{"compound": "Si(111), with one H on each top Si atom, then modified (H replaced by Br: 2.6 per nm²)", "system": "recoil ejection of Br from the surface, kick along the outward normal to the Br atom, which has 1 Br-Si bond to the surface and is outermost, 1.15 nm² cell at 0 K", "method": "r²SCAN+rVV10 on r²SCAN geometries", "remark": "the same calculation in r2SCAN missed its lab check on differences between elements' cohesive energies", "frozen-atom removal energy (to take neutral Br far away with every atom frozen) [eV]": 3.81}
{"compound": "pair of neutral Mn and Zn atoms in vacuum", "system": "lowest electronic state identified", "method": "scalar-relativistic r²SCAN", "energy of the next electron configuration found above the lowest (0.3 Å apart) [eV]": 0.06, "energy of the next electron configuration found above the lowest (0.4 Å apart) [eV]": 0.80, "energy of the next electron configuration found above the lowest (0.45 Å apart) [eV]": 0.73, "energy of the next electron configuration found above the lowest (0.5 Å apart) [eV]": 0.27, "energy of the next electron configuration found above the lowest (0.6 Å apart) [eV]": 0.03, "energy of the next electron configuration found above the lowest (0.7 Å apart) [eV]": 0.16}
{"compound": "polar orthorhombic (Pca21) ZrO2 with Yb on 6.25% of the cation sites and compensating vacancies on 1.56% of the O sites", "system": "unstressed, disorder represented by a single Zr30Yb2O63 quasirandom cell", "method": "HSE06 hybrid DFT", "remark": "not checked against measurements", "Hill bulk modulus [GPa]": 205, "Hill shear modulus [GPa]": 100}
{"compound": "regular Si-Si bond with added H near the interface of Si4O5N2 on Si(001)", "system": "1.0 Å deep in Si, measured from interface 1", "method": "HSE06 hybrid DFT", "remark": "one site in one model; the defect moves or rebonds away from this site; not checked against measurements", "binding energy (positive if bound) relative to interstitial H 5.5 Å into the Si (Fermi level at the CBM of Si) [eV]": 0.42}
{"compound": "pair of neutral S and Ni atoms in vacuum", "system": "different orbitals for different spins, lowest state found", "method": "scalar-relativistic r²SCAN", "expectation value of S² (1.8 Å apart)": 2.01}
{"compound": "gas-phase reaction MnCp(CO)2(OH2) → MnCp(CO)2 + H2O", "method": "a collision-limit estimate on ωB97M-V//PBE0-D3(BJ)", "remark": "not checked against measurements; unsure, as CCSD(T) disagrees; a ground state's spin is unsure; at the collision or kT/h limit", "log10 of an upper bound on the high-pressure rate constant in s⁻¹ (300 °C)": 13.1, "log10 of an upper bound on the high-pressure rate constant in s⁻¹ (400 °C)": 13.1}
{"compound": "tetragonal HfSiO4", "space_group": "I41/amd, No. 141", "system": "ruthenium substitutional on hafnium (RuHf), growth conditions chosen to minimise the dopant's formation energy, chemical potentials of -1.39 eV (Ru) and -9.45 eV (Hf) referenced to the elements", "method": "r²SCAN with HSE06 band edges", "remark": "not checked against measurements", "formation energy with Fermi level at valence band top (charge +2) [eV]": 0.64, "formation energy with Fermi level at valence band top (charge +1) [eV]": 1.35, "formation energy with Fermi level at valence band top (charge 0) [eV]": 3.09, "formation energy with Fermi level at valence band top (charge -1) [eV]": 6.04, "formation energy with Fermi level at valence band top (charge -2) [eV]": 10.95, "formation energy with Fermi level at valence band top (charge -3) [eV]": 17.49}
{"compound": "amorphous phase of In-Ga-Zn-O with 3:1:2 cation stoichiometry", "system": "O atom (bonded to 3 In and 1 Zn; 3.14 Å from the defect) at an O vacancy (charge +2; the missing O was bonded to 2 In and 1 Ga; nearest metals Ga at 2.4 Å, In at 2.6 Å, Ga at 3.2 Å, In at 3.3 Å and Zn at 3.4 Å)", "method": "LAK on r²SCAN geometries", "remark": "such values missed their lab check; a learned potential made the glass; the sign means little, as η is near 1", "quadrupole coupling C_Q of ¹⁷O [MHz]": 2.68}
{"compound": "gas-phase reaction YCl3 + H2O → YCl2(OH) + HCl", "method": "PBE0-D3(BJ)", "remark": "not checked against measurements", "reaction enthalpy at 298 K [kJ/mol]": 40.5, "reaction entropy at 298 K and 1 bar [J/(mol K)]": 8}
{"compound": "pristine α-Al2O3(0001)", "system": "Si atom (bonded to H and 3 N) of intact adsorbed SiH(NMe2)3, adsorption density 0.73 nm⁻²", "method": "PBEsol ΔSCF on r²SCAN+rVV10 geometries", "remark": "not checked against measurements", "core-level Si 2p3/2 binding-energy shift (relative to Si bonded to H and 3 N in gaseous SiH(NMe2)3) [eV]": 1.78}
{"compound": "reaction Ni(EtCp)2* → Ni(cyclo[C(CHCH3)CHCHCHCH])(EtCp)* + H* on Ni-terminated δ-Ni2Si(100) (axes b < a < c)", "method": "rev-vdW-DF2", "remark": "this method puts whole depositions too far uphill", "reaction energy (each species adsorbed separately) [eV]": -2.40}
{"compound": "HfO2 layer on the (001) surface of germanium", "system": "Hf atom (bonded to 7 O at 1.91 to 2.29 Å; 1.7 Å into the amorphous HfO2 from the interface) in a stack", "method": "r²SCAN ΔSCF on HSE06 geometries", "remark": "atoms' shifts narrowly missed their lab check; one small model of the interface; the frozen core made Hf's shifts 21% too large in test molecules", "core-level Hf 4f binding-energy shift (relative to the mean line inside the amorphous HfO2) [eV]": -0.46}
{"compound": "Ru(0001)-(2×2)-O (0.25 ML, hcp sites) after adsorption of 15.9 Cl/nm²", "system": "surface area of 1.01 nm² per cell", "method": "r²SCAN+rVV10", "remark": "a rebuilt layer, which a real surface needn't reach", "mean Bader charge before the modification (surface Ru bonded to 1 Cl of the added atoms) [e]": 0.20, "mean Bader charge after the modification (surface Ru bonded to 1 Cl of the added atoms) [e]": 0.42, "mean length of the intact back bonds to O, Ru before the modification (surface Ru bonded to 1 Cl of the added atoms) [Å]": 2.598, "mean length of the intact back bonds to O, Ru after the modification (surface Ru bonded to 1 Cl of the added atoms) [Å]": 2.595}
{"compound": "a regular Hf-O bond near the interface of amorphous HfO2 on amorphous InGa3Zn2O8", "system": "3.0 Å into the amorphous HfO2 from interface 1, total charge 0, reaction: among the atoms of Hf-O + HF, a step that breaks O-Hf, O-H, O-Hf, O-Hf, Hf-O, Hf-O and Hf-F and forms Zn-O, O-Hf, O-Hf, O-Hf, O-Hf, O-Hf, O-H, Hf-F, Hf-O, Hf-F and Hf-O", "method": "HSE06 hybrid DFT", "remark": "one path at one site in one model; a more direct path may be much lower; may include a change elsewhere in the stack; more than one step, with one saddle converged; not checked against measurements", "forward barrier [eV]": 1.02, "reverse barrier [eV]": 0.97}
{"compound": "wurtzite AlN", "system": "carbon–hydrogen defect pair (C_{N}–H_{i}), charge -1, spin 1/2, about Cs symmetry, nucleus: N with 4 Al at 1.87 to 1.90 Å, 2.62 Å from the atom with the most spin", "method": "r²SCAN on HSE06 geometries", "remark": "this charge is never the stable one; in a test radical the isotropic part was over 25% off the all-electron value", "isotropic ¹⁴N hyperfine coupling a [MHz]": 9.54, "axial ¹⁴N hyperfine coupling b (A∥ = a + 2b) [MHz]": 1.70}
{"compound": "the gas-phase dissociation GaCl(NMe2) → GaCl + NMe2", "method": "PBE0-D3(BJ)//ωB97X-D3(BJ)", "remark": "not checked against measurements", "bond dissociation energy at 0 K [eV]": 0.81}